Computed values

HSE06 hybrid DFT run on MgO (Fm-3m), Ge on Mg's site, in its lowest form at each charge (remark: not checked against measurements) finished: triply degenerate eigenvalue of the elastic dipole tensor (q = 0, > 0 for dilatation of the crystal) = 9.9 eV
r2SCAN+rVV10 run on silicon (100)-(2×1) with a single fluorine on each dimer atom, etch step (*Si)2(*SiF)SiF → the surface without it + SiF2(g) (SiF2 leaving, with its neighbour's F), 1.18 nm² cell (remark: the saddle covers only part of the step) finished: ZPE correction to the activation energy = -0.04 eV
r2SCAN meta-GGA run on LuNi2Si2 (I4/mmm) (remark: not checked against measurements) finished: electron-phonon coupling constant λ = 0.410, a-axis transport EPC constant = 0.460, λ_tr along the c axis = 0.457, ω_ln (log-averaged phonon frequency) = 20.2 meV
HSE06 hybrid DFT run on beta-Si₃N₄ (P6₃/m, hexagonal), Hᵢ–Hᵢ center, charge -1, spin 1/2, about Cs symmetry, nucleus: N with 3 Si at 1.71 to 1.75 Å, 1.75 Å from the atom with the most spin, mean of 2 alike, the lower in isotropic coupling's size of 2 such (remark: this charge is never the stable one) finished: local p-channel spin population (PAW-sphere projection) = 0.009 electrons
r2SCAN+rVV10 run on ZrO₂:Ge in the polar orthorhombic phase at 6.25% cation substitution, the dopants filling adjacent (010) cation planes in turn, stress-free, Zr30Ge2O64 cell, lowest unconstrained path found for polarization reversal in 32 formula units (remark: not checked against measurements; the path passes a structure below both polar states) finished: transition-state energy for polarization switching, relative to the initial polar state = 0.2 meV per formula unit
r2SCAN meta-GGA run on substitutional fluorine impurity (F_O) in amorphous InGaZnO₄, mean over sites, Fermi level at the conduction band minimum, against ½F2 and ½O2 (remark: a learned potential made the glass; not checked against measurements; some sites trap no further electrons; some of its traps are shallow in r2SCAN, and may ionise in a larger cell) finished: defect formation energy E^f[X^q] for q = -1 = 0.87 eV
transition-state theory on r2SCAN+rVV10 (no better than guessing on published processes) run on clean copper (111) versus OH-terminated amorphous HfO₂ (6.7 OH/nm²), initial uptake of (cyclopentadienyl)tris(dimethylamido)hafnium after the inhibitor 1,3-dimethylimidazol-2-ylidene (100 Pa; a layer with a one-molecule gap in each cell wherever it stays), precursor at 10 Pa (remark: this method missed its lab check on sticking probabilities; first steps on ideal surfaces, not a film's selectivity; one patch of a glass that a learned potential made; this approach missed its lab check on selectivity; uptake on Cu(111) is rough) finished: orders of magnitude by which uptake on Cu(111) is faster than on HfO₂ at 150 °C = -13.7, orders of magnitude by which uptake on Cu(111) is faster than on HfO₂ at 250 °C = -12.3, orders of magnitude by which uptake on Cu(111) is faster than on HfO₂ at 350 °C = -11.3
PBEsol with a finer k-mesh on r2SCAN+rVV10 geometries run on tetragonal BaTiO₃(001) thin film (space group P4mm) with platinum (001) top and bottom electrodes shorted together, 17 cation planes thick, ending in TiO2, at -3% biaxial strain, fcc Pt strained to fit the film, abrupt single-domain model (remark: the same calculation in HSE06 missed its lab check; a band edge is near the Fermi level in r2SCAN+rVV10, so carriers may spill into the film) finished: electron barrier height for polarization directed away from the interface = 0.51 eV, electron SBH at the interface on the head side of the polarization vector = -0.05 eV, φ_Bp at the interface where P points from the electrode into the film = 1.37 eV, p-type Schottky barrier with polarisation pointing towards the interface = 1.93 eV